Calculated properties

HoFe2Sn2 in I4/mmm by PET-OMat-S (machine-learned potential) → min. optical phonon freq. at Γ (imag. as negative) -30.98 1/cm
HfW2Mo3N6 in P-3m1, +2.25% biaxial strain in the (11-20) plane by GGA-PBEsol → out-of-plane strain ε⊥ for the (11-20) orientation -1.530 %